optB88-vdW run on monoclinic Ti₂TaHf₃N₆ (C2/m) finished: volume = 10.8 Å³ per atom
PBE+U run on orthorhombic AlMnBO₄ (Ccc2) finished: lattice constant a = 8.080 Å, lattice constant b = 14.69 Å, lattice constant c = 5.733 Å
EAM (force field) run on Ag (Fm-3m), -1.5% uniaxial strain along [110] finished: energy relative to the unstrained cell = 1.341 meV/atom, uniaxial stress, positive in tension = -1.736 GPa
MACE-MPA-0 (machine-learned potential) run on MoAg (Cmmm), -0.8% biaxial strain in the (001) plane finished: volume = 16.4 Å³ per atom